Simulation summary

Calculations on a top Ga atom (originally bonded to 5 F) carrying 2 tfac (the surface has 2 F fewer; tfac = trifluoroacetylacetonate) on GaF3(01-12) (5-fold-coordinated site) (in-plane supercell area: 2.01 nm2) with r²SCAN+rVV10 (remark: a state may be metastable) yield a Bader charge of the Ga atom of 2.22 e, a summed ligand Bader charge of -1.25 e, an outward movement of the Ga atom of 0.33 Å, a d_min(Ga–surface) of 1.87 Å and a number of surface bonds retained by the Ga atom of 4.